First-principles data

When interstitial H near the interface of monoclinic ZrO2(001) on amorphous SiO2 (4.7 Å into the monoclinic ZrO2 from interface 1, bonded to 1 O at charge +1, bonded to 3 Zr at charge -1) is calculated with TASK (remark: one site in one model; the H stays a proton, with its electrons on the stack's own atoms; the same calculation in HSE06 missed its lab check), the spacing of the (q/q−1) and (q+1/q) charge transition levels, U_eff = ε(q/q−1) − ε(q+1/q), at q = 0 is -2.26 eV. We ran HISS on V_O defect in the interface region of Al2O3 on Si(001) (in a-Al2O3 at a distance of 6.7 Å from interface 1, where the upper Si(001) surface meets Al2O3, at a position bonded to 3 Al) (remark: one site in one model; includes a wider rearrangement of the stack; not converged with the cell's size; a lower structure may be missing; the same calculation in HSE06 missed its lab check) and found that its spacing of the (q/q−1) and (q+1/q) charge transition levels, U_eff = ε(q/q−1) − ε(q+1/q), at q = +1 is -0.01 eV. When H interstitial near the Si(111) interface with SiO2 (0.1 Å inside a-SiO2 from interface 2, Si coordination number 2 (q = +1) and 1 (q = -1)) is calculated with HISS (remark: one site in one model; the same calculation in HSE06 missed its lab check), the spacing of the (q/q−1) and (q+1/q) charge transition levels, U_eff = ε(q/q−1) − ε(q+1/q), at q = 0 is 0.05 eV. We ran HSE06 (relaxed in HSE06) on interstitial O in amorphous Ga-Zn oxide (Ga:Zn = 1:5) (at a site where it rests at charge 0 as a peroxide ion, with O bonded to Zn at 2.01 Å, Zn at 2.05 Å, Zn at 2.08 Å, and O bonded to Zn at 2.00 Å, Zn at 2.14 Å) (remark: a learned potential made the glass; not checked against measurements, and a related check on crystals missed; one site in one model; includes a lasting rearrangement of the glass; a lower form of another sort isn't counted) and found that its effective correlation energy U is -1.22 eV. We ran HSE06 hybrid DFT on self-trapped holes (a peroxide at charge +2) in amorphous InGaZnO4 (cooled at 3 K/ps) (on atoms within a few Å of an O site at the top of the valence band, originally bonded to Ga at 1.86 Å, Zn at 2.01 Å, Ga at 2.08 Å, Zn at 2.16 Å) (remark: a learned potential made the glass; not checked against measurements, and a related check on crystals missed; a single hole may be bound too weakly; one site in one model; includes a lasting rearrangement of the glass) and found that its effective correlation energy U is -0.29 eV. When an O vacancy near the interface of SiO2 on Si0.5Ge0.5(001) at the in-plane lattice constant of Si (0.7 Å from interface 2 in a-SiO2, coordinated by 2 Si) is calculated with TASK (remark: one site in one model; the same calculation in HSE06 missed its lab check), the spacing of the (q/q−1) and (q+1/q) charge transition levels, U_eff = ε(q/q−1) − ε(q+1/q), at q = +1 is -1.82 eV. We ran HISS on N on O's site in amorphous Ga-Zn oxide (Ga:Zn = 5:1) (at an O site originally bonded to Ga at 1.84 Å, Ga at 1.86 Å, Zn at 2.03 Å) (remark: a learned potential made the glass; not checked against measurements, and a related check on crystals missed; a single hole may be bound too weakly; one site in one model) and found that its effective correlation energy U is 0.39 eV. We ran HSE06 hybrid DFT on an O vacancy near the interface of amorphous Al2O3 on amorphous SiO2 (1.4 Å into the amorphous SiO2 from interface 2, at a site bonded to 1 Al + 1 Si) (remark: one site in one model; not converged with the cell's size; this method missed its lab check) and found that its spacing of the (q/q−1) and (q+1/q) charge transition levels, U_eff = ε(q/q−1) − ε(q+1/q), at q = +1 is -1.31 eV.